{"compound": "Y0.125Ca0.875TiO3", "space_group": "Pnma", "system": "random alloy", "method": "r2SCAN+U", "mean nearest neighbour distances (Y–O) [Å]": 2.43, "mean nearest neighbour distances (Ca–O) [Å]": 2.50}
{"compound": "InGa2N3", "space_group": "Cmc21", "system": "In vacancy, in equilibrium with the phases into which the crystal would decompose", "method": "r2SCAN with HSE06 band edges", "remark": "further charges may be stable", "formation energy with Fermi level at valence band top (charge -3) [eV]": 10.84}
{"compound": "scheelite-type calcium molybdate", "space_group": "I4_1/a, #88", "system": "Li_Ca", "method": "r2SCAN with HSE06 band edges", "transition level above valence band (+1/0) [eV]": 0.92, "transition level below conduction band (+1/0) [eV]": 3.97, "transition level above valence band (0/-1) [eV]": 0.94, "transition level below conduction band (0/-1) [eV]": 3.94}
{"compound": "tetragonal LiBeP", "space_group": "P4/nmm, #129", "system": "self-trapped hole (STH)", "method": "r²SCAN", "remark": "no self-trapped carrier was found", "trapping energy [eV]": 0.00}
{"compound": "double perovskite Ca2MnWO6(10-1) surface", "system": "outermost layer O, subsurface O, O and Ca", "method": "r2SCAN+U", "surface energy [J/m²]": 1.14}
{"compound": "cubic barium indium tantalate (Ba2InTaO6)", "space_group": "Fm-3m, #225", "system": "V_O, in the growth limit that most favours this defect", "method": "r2SCAN with HSE06 band edges", "remark": "further charges may be stable", "formation energy with Fermi level at valence band top (charge +2) [eV]": -4.32, "formation energy with Fermi level at valence band top (charge +1) [eV]": -1.34, "formation energy with Fermi level at valence band top (charge 0) [eV]": 1.73, "formation energy with Fermi level at valence band top (charge -1) [eV]": 6.84, "formation energy with Fermi level at valence band top (charge -2) [eV]": 12.14}
{"compound": "rhombohedral indium monotelluride (InTe)", "space_group": "R3m, #160", "system": "Br_Te, 3a position (0, 0, 0.28), optimal growth conditions for forming this defect", "method": "r2SCAN+rVV10 with HSE06 band edges", "formation energy with Fermi level at valence band top (charge +1) [eV]": 0.38, "formation energy with Fermi level at valence band top (charge 0) [eV]": 1.18, "formation energy with Fermi level at valence band top (charge -1) [eV]": 1.71}
{"compound": "rhombohedral La6WO12", "space_group": "R-3, #148", "system": "Cl_O, frac. coords [0.04, 0.86, 0.89], Wyckoff symbol 18f", "method": "r2SCAN with HSE06 band edges", "unpaired electrons (charge +1)": 0.00, "unpaired electrons (charge 0)": 1}